DFT results

When the etch step (*O)3Si(CH3) + HF(g) + NH3(g) → (*O)3SiF + CH4(g) + NH3(g) (HF replacing CH3, with NH3 as the proton's relay) on a-SiO₂ (4.1 Si-CH₃/nm²) (Si site, reactant r(Si-O) = 1.61, 1.64, 1.66 Å and r(Si-C) = 1.84 Å, rupture of the 1.84 Å bond, A_cell = 1.45 nm²) is calculated with HSE06-D3(BJ)//r2SCAN+rVV10 (remark: r2SCAN+rVV10 missed its lab check on barriers; a higher saddle may lie on the way; may include the release of crowding strain; one patch of a glass that a learned potential made; one site of one small amorphous model; the saddle covers only a later part of the step), the intrinsic activation barrier (referenced to the adsorbed reactants) is 1.90 eV and the TS energy relative to isolated reactants is 0.75 eV.
When the etch step (*Si)3SiH + H2O(g) → (*Si)3Si(OH) + H2(g) (H2O replacing H) on Si(111):H with one H per top Si (periodic surface cell, 1.15 nm² in area) is calculated with ωB97M-V//r2SCAN+rVV10 (remark: r2SCAN+rVV10 missed its lab check on barriers), the ΔE‡ relative to the adsorbed state is 1.67 eV, the transition state energy with respect to the separated reactants is 1.57 eV, the reverse reaction barrier with the products still adsorbed is 2.15 eV and the effective barrier including desorption, defined as the largest rise from any state to a later state is 1.67 eV.
We ran rev-vdW-DF2//r2SCAN+rVV10 on the etch step (*Ge)2(*SiH)GeH + HF(g) → (*Ge)2GeHF + *SiH2 (HF breaking the Ge-Si dimer bond) on Si₀.₅Ge₀.₅(100)-(2×1) with its dimer atoms each bearing one H (periodic surface cell, 1.22 nm² in area) (remark: r2SCAN+rVV10 missed its lab check on barriers; one random arrangement of the alloy) and found that its ΔE‡ relative to the adsorbed state is 1.34 eV, its transition state energy with respect to the separated reactants is 1.22 eV, its transition-state energy relative to the final state, E_TS − E_FS is 1.66 eV and its overall barrier height, max(E_j − E_i) for state j after state i is 1.34 eV.
We ran r2SCAN+rVV10 on the etch step CH3F(g) → CH3 (on 1 N) + F (on 1 Si) (CH3F breaking its C-F bond) on bare β-Si₃N₄(0001) slab (simulation box with 1.50 nm² in-plane area) (remark: not checked against measurements; a lower path may exist; the surface is metastable, as it has a lower form) and found that its intrinsic activation barrier (referenced to the adsorbed reactants) is 0.69 eV, its TS energy relative to isolated reactants is -0.54 eV and its back-reaction barrier is 3.97 eV.